DFT results

When V₄K₃CsN₈ (P4̄m2, No. 115) is calculated with OFR2, the atomic volume is 17.4 A^3/atom.
When the (100) surface of TaNbPd (P4/nmm) (4.9 Å film) is calculated with SCAN+rVV10 (remark: doubtful: it includes the strain energy of another functional's geometry), the surface formation energy is 2.83 J m⁻².